Calculated properties

Task: estimate the DFT (PBE) result for Bi1 S4 Sb3 Se2 in Pm (remark: doubtful: it includes the strain energy of another functional's geometry).
Answer: mixing enthalpy with respect to Cm BiSb₃Se₆ and Cm BiSb₃S₆ -7.610 meV atom⁻¹